Simulation summary

La2PdAu2 (C2/m) by DFT (r2SCAN) => n(La 5d) per atom summed over filled states 2.1, centroid of the occupied La 5d PDOS (EF = 0) -2.48 eV, n(La 4f) per atom summed over filled states 0.2, centroid of the occupied La 4f PDOS (EF = 0) -2.47 eV, n(Pd 4d) per atom summed over filled states 9.3, centroid of the occupied Pd 4d PDOS (EF = 0) -3.15 eV
hexagonal Zr3GeC2 (P63/mmc, No. 194) by DFT (r2SCAN) => modulus of elasticity in shear 116 GPa, Young's modulus E 284 GPa, Poisson ratio 0.22, ρ 6.64 g/cm^3, bulk modulus B 171 GPa, universal elastic anisotropy (AU) 0.02
orthorhombic dicobalt carbide (Pnnm, No. 58) by DFT (r2SCAN) => avg. Im ε_inter for λ from 800 to 2500 nm 38
Ba3MnGe2O8 (P-3m1) by r2SCAN+U => closest Ge–O contact distance 1.72 Å, closest Mn–O contact distance 2.19 Å, closest Ba–O contact distance 2.46 Å
trigonal HgZrTeO6 (P-31c, No. 163) by r2SCAN shifted to the HSE06 gap => energy at which direct absorption first reaches 1 per micrometre 3.65 eV, computed absorption onset relative to the band gap 0.76 eV, energy at which direct absorption first reaches 10 per micrometre 4.37 eV, α_dir(589 nm) 0.00 per μm, ideal solar conversion efficiency of a 0.5 micron thick PV cell without phonon-assisted absorption 0.6 %
Ba2AuZn6Al (C2/m) by DFT (r2SCAN) => n(Al 3p) per atom summed over filled states 3.7, centroid of the occupied Al 3p PDOS (EF = 0) -2.61 eV
orthorhombic Ti6Rh5Ga (Immm, No. 71) by DFT (r2SCAN) => n(Ga 4p) per atom summed over filled states 2.7, centroid of the occupied Ga 4p PDOS (EF = 0) -3.12 eV
Fr3MoCl6 (P-31c) by r2SCAN+U+rVV10 => Bader partial charge averaged over Fr sites 0.89 e, Bader partial charge averaged over Mo sites 1.76 e, Bader partial charge averaged over Cl sites -0.74 e